Task: estimate the r2SCAN result for Ni3Y2Ge2 [C2/m, #12].
Answer: interband ε2 (0.5 eV) 68, interband ε2 (0.75 eV) 40, interband ε2 (1 eV) 25, interband ε2 (1.25 eV) 23, interband ε2 (1.5 eV) 21 and interband ε2 (2 eV) 17

Task: estimate the r2SCAN result for AlPtNbTi [Pmmm, #47].
Answer: interband ε2 (0.5 eV) 75, interband ε2 (0.75 eV) 55, interband ε2 (1 eV) 44, interband ε2 (1.25 eV) 33, interband ε2 (1.5 eV) 22 and interband ε2 (2 eV) 15

Task: estimate the r2SCAN result for RhNiMnMg [F-43m, #216].
Answer: interband ε2 (3 eV) 11 and interband ε2 (5 eV) 7.4

Task: estimate the r2SCAN result for Rh2SrGe [Cmcm, #63].
Answer: interband ε2 (3 eV) 13 and interband ε2 (5 eV) 4.8

Task: estimate the r²SCAN+rVV10 result for YCa6Se8 [Fm-3m, #225].
Answer: interband ε2 (0.5 eV) 18, interband ε2 (0.75 eV) 3.5, interband ε2 (1 eV) 2.5, interband ε2 (1.25 eV) 1.4, interband ε2 (1.5 eV) 0.14 and interband ε2 (2 eV) 0.02

Q: What does r2SCAN give for BaMg2Zn2 [I4/mmm]?
A: The interband ε2 (3 eV) is 5.6 and the interband ε2 (5 eV) is 2.8.

Task: estimate the r²SCAN+rVV10 result for rocksalt gadolinium monoantimonide.
Answer: interband ε2 (3 eV) 10 and interband ε2 (5 eV) 10

Task: estimate the r2SCAN result for NiLa5Ge3 [P63/mcm, #193].
Answer: interband ε2 (0.5 eV) 31, interband ε2 (0.75 eV) 34, interband ε2 (1 eV) 31, interband ε2 (1.25 eV) 22, interband ε2 (1.5 eV) 21 and interband ε2 (2 eV) 18

Q: What does r2SCAN give for CuTiSi2 [P4/nmm, #129]?
A: The interband ε2 (0.5 eV) is 40, the interband ε2 (0.75 eV) is 23, the interband ε2 (1 eV) is 27, the interband ε2 (1.25 eV) is 21, the interband ε2 (1.5 eV) is 26 and the interband ε2 (2 eV) is 24.

Q: What does r2SCAN give for CaPt3Si2 [C2/m]?
A: The interband ε2 (0.5 eV) is 58, the interband ε2 (0.75 eV) is 57, the interband ε2 (1 eV) is 39, the interband ε2 (1.25 eV) is 30, the interband ε2 (1.5 eV) is 27 and the interband ε2 (2 eV) is 17.

Q: What does r2SCAN give for NiCo2ScC [P4/mmm, #123]?
A: The interband ε2 (3 eV) is 14 and the interband ε2 (5 eV) is 10.

Q: What does r2SCAN give for Ti2Mo [Pnma]?
A: The interband ε2 (3 eV) is 24 and the interband ε2 (5 eV) is 9.2.

Q: What does r²SCAN+rVV10 give for GaBi [Fm-3m]?
A: The interband ε2 (0.5 eV) is 65, the interband ε2 (0.75 eV) is 11, the interband ε2 (1 eV) is 37, the interband ε2 (1.25 eV) is 85, the interband ε2 (1.5 eV) is 34 and the interband ε2 (2 eV) is 14.

Q: What does r²SCAN+rVV10 give for Ca3Y2ScTe6 [C2/m]?
A: The interband ε2 (3 eV) is 3.2 and the interband ε2 (5 eV) is 9.2.

Task: estimate the r2SCAN result for TiCrAs [P-62m].
Answer: interband ε2 (3 eV) 14 and interband ε2 (5 eV) 10

Task: estimate the r2SCAN result for In5RuCa [P4/mmm, #123].
Answer: interband ε2 (3 eV) 14 and interband ε2 (5 eV) 5.5

Task: estimate the r2SCAN result for Pd3Y2Sr [P4/mmm, #123].
Answer: interband ε2 (3 eV) 5.7 and interband ε2 (5 eV) 8.6

Q: What does r2SCAN give for ZnPd2Ti [Pmmn, #59]?
A: The interband ε2 (0.5 eV) is 52, the interband ε2 (0.75 eV) is 38, the interband ε2 (1 eV) is 29, the interband ε2 (1.25 eV) is 31, the interband ε2 (1.5 eV) is 28 and the interband ε2 (2 eV) is 22.

Task: estimate the r2SCAN result for AlZn5Pd6 [Immm, #71].
Answer: interband ε2 (3 eV) 8.2 and interband ε2 (5 eV) 6.8

Q: What does r2SCAN give for ZnRh3V2 [P4/mmm, #123]?
A: The interband ε2 (3 eV) is 20 and the interband ε2 (5 eV) is 8.2.

Task: estimate the r2SCAN result for CrHfSi [P-62m, #189].
Answer: interband ε2 (0.5 eV) 46, interband ε2 (0.75 eV) 32, interband ε2 (1 eV) 24, interband ε2 (1.25 eV) 20, interband ε2 (1.5 eV) 24 and interband ε2 (2 eV) 24

Q: What does r2SCAN give for Ni5Lu [P6/mmm, #191]?
A: The interband ε2 (3 eV) is 12 and the interband ε2 (5 eV) is 6.6.

Q: What does r2SCAN give for Au2BaKH6 [C2/c, #15]?
A: The interband ε2 (0.5 eV) is 22, the interband ε2 (0.75 eV) is 10, the interband ε2 (1 eV) is 6.7, the interband ε2 (1.25 eV) is 4.2, the interband ε2 (1.5 eV) is 3.1 and the interband ε2 (2 eV) is 1.8.

Task: estimate the r2SCAN result for Sc6GeAs2S3 [C2/m, #12].
Answer: interband ε2 (0.5 eV) 2.6, interband ε2 (0.75 eV) 3.1, interband ε2 (1 eV) 4.3, interband ε2 (1.25 eV) 5.6, interband ε2 (1.5 eV) 6.7 and interband ε2 (2 eV) 9.7